r²SCAN predicts that Ir6Ge (P21/m, #11) has a mean atomic volume of 14.7 Å3/atom. r2SCAN+rVV10 gives SnAlAsO4 (R3m, #160) a crystal density of 4.09 g cm⁻³, a ΔE vs. competing phases of 380 meV/atom and an E_coh per atom of 4.91 eV per atom.